compound  symmetry  method  shear modulus G [GPa]  Young's modulus [GPa]
ScZn2SbO6  R3  r²SCAN  84  219
Cs6K2Au5Br3  P4/mmm  r2SCAN+rVV10  11  28